First-principles data

The recoil ejection of F from the surface of initially bare TiN(100), with N replaced by 3 F at 1.4 per nm² (kick along the outward normal to the F atom, which has 5 F-Ti bonds to the surface and lies 2.01 Å below the highest atom, 0.71 nm² cell at 0 K) was studied in DFT-r2SCAN (remark: not checked against measurements), where its frozen-atom removal energy (to take neutral F far away with every atom frozen) equals 5.84 eV.

The recoil ejection of Hf from the surface of m-HfO₂(1̄11) surface, modified from bare by replacing O with 2 Cl (3.1 nm⁻²) (kick along the outward normal to the Hf atom, which has 4 Hf-O and 2 Hf-Cl bonds to the surface and lies 2.33 Å below the highest atom, 1.31 nm² cell at 0 K) was studied in PBEsol on r2SCAN geometries (remark: not checked against measurements), where its frozen-atom removal energy (to take neutral Hf far away with every atom frozen) equals 23.25 eV.

Within DFT-r2SCAN, the recoil ejection of SiI from the surface of Si(100)-(2×1), with one H on each dimer atom, then modified (H replaced by I: 3.4 per nm²) (kick along the outward normal to the group SiI as a whole, which has 3 Si-Si bonds to the surface and whose Si lies 2.27 Å below the highest atom, 1.18 nm² cell at 0 K) (remark: this method missed its lab check on differences between elements' cohesive energies) is found to have a frozen-atom removal energy (to take neutral SiI far away with every atom frozen) of 6.42 eV.

The recoil ejection of MoF3 from the surface of clean Mo(100) surface after addition of 15.2 F/nm² (kick along the outward normal to the group MoF3 as a whole with ligands that it shared with its neighbours, which has 9 Mo-Mo and 3 F-Mo bonds to the surface and whose Mo lies 1.35 Å below the highest atom, 0.79 nm² cell at 0 K) was studied in RPBE on r2SCAN geometries (remark: the same calculation in r2SCAN missed its lab check on differences between elements' cohesive energies), where its frozen-atom removal energy (to take neutral MoF3 far away with every atom frozen) equals 6.62 eV.

The recoil ejection of F from the surface of initially bare cubic TaN(100), then modified (added F: 5.2 per nm²) (kick along the outward normal to the F atom, which has 1 F-Ta bond to the surface and is outermost, 0.77 nm² cell at 0 K) was studied in RPBE on r2SCAN geometries (remark: not checked against measurements), where its frozen-atom removal energy (to take neutral F far away with every atom frozen) equals 5.62 eV.

The recoil ejection of ZnF from the surface of rearranged form of amorphous InGaZnO4 with OH, then modified (added HF: 5.2 per nm²) (kick along the outward normal to the group ZnF as a whole with ligands that it shared with its neighbours, which has 3 Zn-O, 1 Zn-F and 1 F-Zn bonds to the surface and whose Zn lies 3.80 Å below the highest atom, 1.16 nm² cell at 0 K) was studied in r2SCAN+rVV10 on r2SCAN geometries (remark: not checked against measurements; a learned potential made the glass), where its frozen-atom removal energy (to take neutral ZnF far away with every atom frozen) equals 8.84 eV.

The recoil ejection of S from the surface of one-layer MoS₂ bearing 5.7 added O atoms per nm² (kick along the outward normal to the S atom, which has 2 S-Mo and 1 S-S bonds to the surface and lies 4.55 Å below the highest atom, 1.40 nm² cell at 0 K) was studied in RPBE on r2SCAN geometries (remark: not checked against measurements), where its frozen-atom removal energy (to take neutral S far away with every atom frozen) equals 4.27 eV.

The recoil ejection of F from the surface of fluorinated anatase TiO2(001), with 4.7 terminal F per nm² (kick along the outward normal to the F atom, which has 1 F-Ti bond to the surface and is outermost, 1.28 nm² cell at 0 K) was studied in r2SCAN+rVV10 on r2SCAN geometries (remark: not checked against measurements), where its frozen-atom removal energy (to take neutral F far away with every atom frozen) equals 5.86 eV.

Within RPBE on r2SCAN geometries, the recoil ejection of SiF from the surface of β-Si3N4(0001) with 6.0 NH2 and 6.0 NH per nm², then modified (NH2 replaced by F: 0.7 per nm²) (kick along the outward normal to the group SiF as a whole, which has 3 Si-N bonds to the surface and whose Si lies 2.32 Å below the highest atom, 1.50 nm² cell at 0 K) (remark: not checked against measurements) is found to have a frozen-atom removal energy (to take neutral SiF far away with every atom frozen) of 11.81 eV.

Within RPBE on r2SCAN geometries, the recoil ejection of Cu from the surface of clean Cu(111) surface after addition of 1.5 O/nm² (kick along the outward normal to the Cu atom, which has 9 Cu-Cu and 1 Cu-O bonds to the surface and lies 1.09 Å below the highest atom, 0.66 nm² cell at 0 K) (remark: the same calculation in r2SCAN missed its lab check on differences between elements' cohesive energies) is found to have a frozen-atom removal energy (to take neutral Cu far away with every atom frozen) of 3.86 eV.

Within PBEsol on r2SCAN geometries, the recoil ejection of H from the surface of Si₀.₅Ge₀.₅(100):OH,H with OH at the Si and H at the Ge of each dimer, alternating sides of the row (kick along the outward normal to the H atom, which has 1 H-Ge bond to the surface and lies 0.64 Å below the highest atom, 1.22 nm² cell at 0 K) (remark: not checked against measurements) is found to have a frozen-atom removal energy (to take neutral H far away with every atom frozen) of 3.15 eV.

The recoil ejection of WO from the surface of clean W(110) surface after addition of 3.5 O/nm² (kick along the outward normal to the group WO as a whole with ligands that it shared with its neighbours, which has 10 W-W and 2 O-W bonds to the surface and whose W lies 1.15 Å below the highest atom, 0.85 nm² cell at 0 K) was studied in RPBE on r2SCAN geometries (remark: the same calculation in r2SCAN missed its lab check on differences between elements' cohesive energies), where its frozen-atom removal energy (to take neutral WO far away with every atom frozen) equals 11.56 eV.